Computed values

formula; symmetry; case; theory; remark; result
SnCuO2; -; point defect Ga_{Sn} in a sheet, 11.1% Ga; PBE; -; electronic density of states near the Fermi level (within about 0.4 eV) 0.234 states/eV per atom
MoSiC2; P63mc; neutral point defect V_{Mo}, 32-atom cell; LDA; -; electronic density of states near the Fermi level (within about 0.4 eV) 0.366 states/eV per atom
AuGaAl; I-4m2; under +4.5% of biaxial strain in the (001) plane; PBE; -; electronic density of states near the Fermi level (within about 0.4 eV) 0.315 states/eV per atom
NbMoAl10; R-3; point defect Zn_{Al} (next to 9 Al and 3 Nb), 10% Zn; r2SCAN; -; electronic density of states near the Fermi level (within about 0.4 eV) 0.376 states/eV per atom
HfZrTa2Te8; P2/m; -; r2SCAN+D3(BJ); -; electronic density of states near the Fermi level (within about 0.4 eV) 0.425 states/eV per atom
SnGeSi; Pmm2; point defect In_{Sn} (site 3 of 4), 25% In; PBE+SOC; -; electronic density of states near the Fermi level (within about 0.4 eV) 0.132 states/eV per atom
NbMoSe4; P-6m2; point defect Sb_{Se} (next to 3 Mo), 25% Sb; LDA (VWN); -; electronic density of states near the Fermi level (within about 0.4 eV) 0.760 states/eV per atom
YCuAsP; P4/nmm; point defect Pb_{As}, 25% Pb; PBEsol; doubtful; electronic density of states near the Fermi level (within about 0.4 eV) 0.255 states/eV per atom
TiWS4; Cm; -; rev-vdW-DF2; -; electronic density of states near the Fermi level (within about 0.4 eV) 0.299 states/eV per atom
Ti3NbC2; Imm2; point defect Ta_{Ti} (site 2 of 3), 8.33% Ta; r2SCAN; -; electronic density of states near the Fermi level (within about 0.4 eV) 0.597 states/eV per atom
MoSi3C4; P3m1; point defect B_{C} (site 4 of 4), 1 in 16; PBEsol; -; electronic density of states near the Fermi level (within about 0.4 eV) 0.236 states/eV per atom
Ti3NbB4; Pm; neutral point defect Nb_{Ti} (site 2 of 3), under -2.4% of biaxial strain in the (010) plane (on the ordered crystal's own axes), 32-atom cell; PBE; -; electronic density of states near the Fermi level (within about 0.4 eV) 0.451 states/eV per atom
Ni2GaAl; P4/mmm; point defect Si_{Ga}, 25% Si; PBE; -; electronic density of states near the Fermi level (within about 0.4 eV) 0.407 states/eV per atom
Ba; Im-3m; neutral point defect C_{i}, 32-atom cell; r2SCAN+D3(BJ); -; electronic density of states near the Fermi level (within about 0.4 eV) 1.337 states/eV per atom
MoTaS4; P-6m2; neutral point defect H_{i}, 24-atom cell; PBE+D3(BJ); -; electronic density of states near the Fermi level (within about 0.4 eV) 0.219 states/eV per atom
Ta3NbS7Se; P3m1; point defect I_{Se}, 1 in 4; optB88-vdW; doubtful; electronic density of states near the Fermi level (within about 0.4 eV) 0.608 states/eV per atom
VHf2NbC4; Pmmm; point defect N_{C} (next to 4 Hf and 2 V), 12.5% N; vdW-DF-cx; -; electronic density of states near the Fermi level (within about 0.4 eV) 0.323 states/eV per atom
Si2CGe; R3m; neutral point defect Si_{Ge}, 28-atom cell; PBE+D3; -; electronic density of states near the Fermi level (within about 0.4 eV) 0.209 states/eV per atom
LaCo3Ni2; Cmmm; -; LDA; -; "electronic density of states near the Fermi level (within about 0.4 eV) 1.367 states/eV per atom; degree of spin polarisation around EF -63.51 %; maximum spin magnetic moment on a single atom 1.436 μ_B"
W2MoSi6; Fmmm; -; r2SCAN; -; electronic density of states near the Fermi level (within about 0.4 eV) 0.096 states/eV per atom
ZrTi3Si8; Amm2; neutral point defect V_{Ti} (site 2 of 2), 36-atom cell; vdW-DF-C09; -; electronic density of states near the Fermi level (within about 0.4 eV) 0.272 states/eV per atom
Ca3LaSi8; P-4m2; -; PBE; -; electronic density of states near the Fermi level (within about 0.4 eV) 0.295 states/eV per atom
CSi5; C2/m; point defect B_{Si} (site 1 of 3), 10% B; PBE; -; electronic density of states near the Fermi level (within about 0.4 eV) 0.142 states/eV per atom
Ru3IrO8; C2/m; neutral point defect V_{Ru} (site 2 of 2), 24-atom cell; PBE+rVV10L; -; electronic density of states near the Fermi level (within about 0.4 eV) 0.628 states/eV per atom
TaTiAl6; P-6m2; neutral Ta-on-Al antisite (site 1 of 2), 24-atom cell; PBE; -; electronic density of states near the Fermi level (within about 0.4 eV) 0.566 states/eV per atom
Ni2GeSi; P21/m; neutral point defect Ni_{Ge}, 32-atom cell; PW91; -; electronic density of states near the Fermi level (within about 0.4 eV) 0.408 states/eV per atom
Cd4Se3S; Pm-3m; point defect In_{Cd} (next to 6 Se), 6.25% In; PBEsol; -; electronic density of states near the Fermi level (within about 0.4 eV) 0.074 states/eV per atom
Mo3WPt6Au6; I4mm; -; r2SCAN; -; "electronic density of states near the Fermi level (within about 0.4 eV) 0.861 states/eV per atom; degree of spin polarisation around EF 23.64 %; maximum spin magnetic moment on a single atom 2.882 μ_B"
CuS2; Pa-3; -; LDA; -; electronic density of states near the Fermi level (within about 0.4 eV) 0.498 states/eV per atom
CuGaS2; R-3m; -; LDA; -; electronic density of states near the Fermi level (within about 0.4 eV) 0.374 states/eV per atom
Ti3IrSi4; Pm; point defect Bi_{Si} (site 4 of 4), 25% Bi; LDA; -; electronic density of states near the Fermi level (within about 0.4 eV) 0.610 states/eV per atom
Ti3Ta3Ru4Cu2; P-3m1; neutral point defect V_{Ti} (8-fold site), 36-atom cell; PBE; -; electronic density of states near the Fermi level (within about 0.4 eV) 0.572 states/eV per atom